DFT results

When hexagonal AlN (P63mc) with Ge substituting for 6.25% of the Al atoms (3.0×10²¹ cm⁻³) (neutral dopants in a periodic supercell, undoped r2SCAN lattice parameters, without SOC) is calculated with LAK on r²SCAN geometries (remark: not checked against measurements; its carriers are neither clearly free nor bound), the host-core-aligned shift of the valence band maximum (VBM) with doping is -0.055 eV, the Bloch spectral weight of the VB edge is 98 %, the Ge share of the VB edge is 1.0 % and the valence band edge spin splitting (minority minus majority) is 0.031 eV.
We ran r²SCAN on heavily doped AlP (F-43m) with 1.56% substitution of Al by Be ([Be] = 3.8×10²⁰ cm⁻³) (neutral dopants in a periodic supercell, undoped r2SCAN lattice parameters, without SOC) (remark: not checked against measurements) and found that its host-core-aligned shift of the valence band maximum (VBM) with doping is 0.061 eV, its Bloch spectral weight of the VB edge is 95 %, its Be share of the VB edge is 0.8 %, its shift of the conduction band minimum on doping, referenced to the host atomic cores is 0.039 eV, its CBM spectral weight is 100 % and its CBM weight on Be is 0.3 %.
We ran HSE06 on r²SCAN geometries on Ge-substituted α-Ga$_{2}$O$_{3}$ (R-3c) ([Ge] = 1.3×10²¹ cm⁻³, 3.12% of Ga sites) (neutral dopants in a periodic supercell, undoped r2SCAN lattice parameters, without SOC) (remark: not checked against measurements) and found that its host-core-aligned shift of the valence band maximum (VBM) with doping is -0.040 eV, its Bloch spectral weight of the VB edge is 98 %, its Ge share of the VB edge is 0.0 %, its shift of the conduction band minimum on doping, referenced to the host atomic cores is -0.260 eV, its CBM spectral weight is 98 % and its CBM weight on Ge is 3.9 %.
When 2H-MoSe$_{2}$:Te (P63/mmc, 6.25% Se-site substitution, [Te] = 2.0×10²¹ cm⁻³) (bulk layered host at its undoped r2SCAN+rVV10 lattice constants, regularly spaced neutral dopants, without spin-orbit effects) is calculated with TASK on r²SCAN+rVV10 geometries (remark: not checked against measurements), the host-core-aligned shift of the valence band maximum (VBM) with doping is 0.027 eV, the Bloch spectral weight of the VB edge is 98 %, the Te share of the VB edge is 1.2 %, the shift of the conduction band minimum on doping, referenced to the host atomic cores is -0.034 eV, the CBM spectral weight is 97 % and the CBM weight on Te is 4.1 %.
When BAs (F-43m) with Sn on 1.56% of the B sites (5.7×10²⁰ cm⁻³) (periodic array of neutral dopants, at the undoped r2SCAN lattice, no spin-orbit coupling) is calculated with r²SCAN (remark: not checked against measurements), the host-core-aligned shift of the valence band maximum (VBM) with doping is -0.003 eV, the Bloch spectral weight of the VB edge is 98 %, the Sn share of the VB edge is 1.5 %, the shift of the conduction band minimum on doping, referenced to the host atomic cores is -0.061 eV, the CBM spectral weight is 98 % and the CBM weight on Sn is 3.0 %.
When 2H-WS$_{2}$:I (P63/mmc, 6.25% S-site substitution, [I] = 2.3×10²¹ cm⁻³) (bulk layered host at its undoped r2SCAN+rVV10 lattice constants, regularly spaced neutral dopants, without spin-orbit effects) is calculated with LAK on r²SCAN+rVV10 geometries (remark: not checked against measurements), the host-core-aligned shift of the valence band maximum (VBM) with doping is -0.019 eV, the Bloch spectral weight of the VB edge is 94 %, the I share of the VB edge is 0.5 %, the shift of the conduction band minimum on doping, referenced to the host atomic cores is -0.261 eV, the CBM spectral weight is 83 % and the CBM weight on I is 6.0 %.
When substitutionally C-doped InAlP$_{2}$ (P-4m2, 6.25% of P sites, 1.4×10²¹ cm⁻³) (atomically ordered alloy, neutral dopants on a regular lattice, r2SCAN cell of the dopant-free crystal, SOC off) is calculated with TASK on r²SCAN geometries (remark: not checked against measurements), the host-core-aligned shift of the valence band maximum (VBM) with doping is 0.113 eV, the Bloch spectral weight of the VB edge is 98 %, the C share of the VB edge is 4.8 %, the shift of the conduction band minimum on doping, referenced to the host atomic cores is 0.079 eV, the CBM spectral weight is 96 % and the CBM weight on C is 2.8 %.